Calculated properties

crystal	space group	system	theory	remark	result
an N vacancy near the interface of HfO2 on GaN(0001)	-	4.1 Å into the GaN from interface 1, the Ga face, (0001), of GaN against HfO2, at a site bonded to 4 Ga	HSE06	one site in one model; this method missed its lab check	mass-weighted displacement ΔQ between the charge states (+3/+1) 7.9 amu^½ Å
cubic SeZn	F-43m	tensile loading in the [110] direction, uniaxial stress state	r2SCAN	-	true tensile stress (at 30% tensile strain) 9.70 GPa; true tensile stress (at 32.5% tensile strain) 9.59 GPa; true tensile stress (at 35% tensile strain) 9.40 GPa
m-HfO2	-	copper at an interstitial site neighboring silicon replacing hafnium (Cu_i–Si_Hf), charge 0, spin 1/2, about C1 symmetry, nucleus: Cu with 5 O at 2.02 to 2.23 Å, 1 Si at 2.16 Å and 2 Hf at 2.71 to 2.81 Å, part of the defect and with the most spin	PBEsol on HSE06 geometries	not checked against measurements	quadrupole coupling eQVzz/h of ⁶³Cu -44.7 MHz
reaction AlH3(N(CH3)3)* → AlH2(N(CH3)3)* + H* on Al/Rh-terminated RhAl(110) precovered with 15.8 Al per nm²	-	cell cross-section 1.01 nm^2	RPBE//rev-vdW-DF2	the surface itself rearranges; an adsorbed state may be short-lived; the barrier may be too high, as the path starts above the reactants' lowest state	activation barrier from the adsorbed reactant 0.54 eV